Simulation summary

r²SCAN ΔSCF on r²SCAN+rVV10 geometries run on Mo(110) (clean surface), Ru atom (bonded to 6 C, and to 4 Mo of the surface) of intact adsorbed RuCp2, adsorbed at a surface density of 0.89 × 10¹⁴ per cm² (remark: not checked against measurements; partly dissociated, with a bond stretched by over 18%; less sure for a transition metal in a compound) finished: core-level Ru 3d5/2 binding-energy shift (relative to Ru bonded to 10 C in gaseous RuCp2, after adding the adsorbate-free surface's work function) = -1.37 eV, initial-state part of the Ru 3d5/2 shift (relative to Ru bonded to 10 C in gaseous RuCp2, after adding the adsorbate-free surface's work function) = 1.77 eV, final-state (screening) part of the Ru 3d5/2 shift (relative to Ru bonded to 10 C in gaseous RuCp2, after adding the adsorbate-free surface's work function) = -3.14 eV
r²SCAN ΔSCF on r²SCAN+rVV10 geometries run on bare Cu2O (111) substrate, Ru atom (bonded to 10 C) of intact adsorbed Ru(EtCp)2, adsorbed at a surface density of 0.81 × 10¹⁴ per cm² (remark: not checked against measurements; another termination may be more stable; the surface is metastable, as it has a lower form; less sure, as electrons probably drifted into a level that the hole pulls down; less sure for a transition metal in a compound) finished: core-level Ru 3d5/2 binding-energy shift (relative to Ru bonded to 10 C in gaseous Ru(EtCp)2) = 0.12 eV, final-state (screening) part of the Ru 3d5/2 shift (relative to Ru bonded to 10 C in gaseous Ru(EtCp)2) = -1.34 eV